Calculated properties

At the r2SCAN level, AsGePZn in R3m shows a barycentre of the filled part of the As 4s band referenced to the Fermi energy of -11.62 eV, an electron occupation of the 4p subshell per arsenic atom of 3.6, a barycentre of the filled part of the As 4p band referenced to the Fermi energy of -3.88 eV, an electron occupation of the 3p subshell per phosphorus atom of 4.3 and a barycentre of the filled part of the P 3p band referenced to the Fermi energy of -3.14 eV.
At the r2SCAN+rVV10 level, Y6SnAs2Se3 in C2/m shows a barycentre of the filled part of the As 4s band referenced to the Fermi energy of -11.38 eV, an electron occupation of the 4p subshell per arsenic atom of 4.0, a barycentre of the filled part of the As 4p band referenced to the Fermi energy of -3.27 eV, an electron occupation of the 4p subshell per selenium atom of 4.7 and a barycentre of the filled part of the Se 4p band referenced to the Fermi energy of -4.82 eV.
According to r2SCAN+rVV10, GeNbTe4 in Cmc21 has a barycentre of the filled part of the Te 5s band referenced to the Fermi energy of -11.57 eV, an electron occupation of the 5p subshell per tellurium atom of 4.1 and a barycentre of the filled part of the Te 5p band referenced to the Fermi energy of -3.27 eV.
At the r2SCAN+rVV10 level, La₆SSb₅ in C2/m shows a barycentre of the filled part of the Sb 5p band referenced to the Fermi energy of -2.17 eV, an electron occupation of the 3p subshell per sulfur atom of 4.7 and a barycentre of the filled part of the S 3p band referenced to the Fermi energy of -4.08 eV.
According to r2SCAN+rVV10, GeMoTe6 in C2/m has a barycentre of the filled part of the Te 5s band referenced to the Fermi energy of -11.73 eV, an electron occupation of the 5p subshell per tellurium atom of 4.1 and a barycentre of the filled part of the Te 5p band referenced to the Fermi energy of -3.50 eV.
At the r2SCAN level, PtS₂Se₃Y₆ in C2/m shows a barycentre of the filled part of the S 3p band referenced to the Fermi energy of -5.45 eV.
At the r2SCAN+rVV10 level, InTiTe2 in P-3m1 shows a barycentre of the filled part of the Te 5s band referenced to the Fermi energy of -11.62 eV, an electron occupation of the 5p subshell per tellurium atom of 4.4 and a barycentre of the filled part of the Te 5p band referenced to the Fermi energy of -3.23 eV.
At the r2SCAN level, CuInTiSe3 in Cmcm shows a barycentre of the filled part of the Ti 3d band referenced to the Fermi energy of -2.93 eV, an electron occupation of the 4p subshell per selenium atom of 4.6 and a barycentre of the filled part of the Se 4p band referenced to the Fermi energy of -3.61 eV.
At the r2SCAN+rVV10 level, AmAt₂Se₂ in P-1 shows a barycentre of the filled part of the At 6p band referenced to the Fermi energy of -1.79 eV.
At the r2SCAN+rVV10 level, Au₂InTe₃ in Cc shows a barycentre of the filled part of the Te 5s band referenced to the Fermi energy of -11.63 eV, an electron occupation of the 5p subshell per tellurium atom of 4.4 and a barycentre of the filled part of the Te 5p band referenced to the Fermi energy of -3.16 eV.
At the r2SCAN level, ZnGa4Bi in C2/m shows a barycentre of the filled part of the Bi 6s band referenced to the Fermi energy of -10.55 eV, an electron occupation of the 6p subshell per bismuth atom of 3.0 and a barycentre of the filled part of the Bi 6p band referenced to the Fermi energy of -2.72 eV.
According to r2SCAN+rVV10, As₃Bi₂La₆Te in C2/m has a barycentre of the filled part of the Te 5s band referenced to the Fermi energy of -11.79 eV, an electron occupation of the 5p subshell per tellurium atom of 4.4 and a barycentre of the filled part of the Te 5p band referenced to the Fermi energy of -3.52 eV.
At the r2SCAN+rVV10 level, InSb₂Se in R3m shows a barycentre of the filled part of the Sb 5p band referenced to the Fermi energy of -3.05 eV, an electron occupation of the 4p subshell per selenium atom of 4.5 and a barycentre of the filled part of the Se 4p band referenced to the Fermi energy of -3.11 eV.
At the r2SCAN+rVV10 level, GeLa₄SbTe₂ in P2/m shows a barycentre of the filled part of the Ge 4p band referenced to the Fermi energy of -1.33 eV, an electron occupation of the 5s subshell per antimony atom of 1.5, a barycentre of the filled part of the Sb 5s band referenced to the Fermi energy of -9.17 eV, an electron occupation of the 5p subshell per antimony atom of 3.7, a barycentre of the filled part of the Sb 5p band referenced to the Fermi energy of -2.29 eV and an electron occupation of the 5s subshell per tellurium atom of 1.6.
At the r2SCAN+rVV10 level, La₆Sb₃Se₂Te in C2/m shows a barycentre of the filled part of the Se 4p band referenced to the Fermi energy of -4.27 eV.
At the r2SCAN+rVV10 level, La3CSb in Pm-3m shows a barycentre of the filled part of the Sb 5s band referenced to the Fermi energy of -9.56 eV, an electron occupation of the 5p subshell per antimony atom of 3.7 and a barycentre of the filled part of the Sb 5p band referenced to the Fermi energy of -2.87 eV.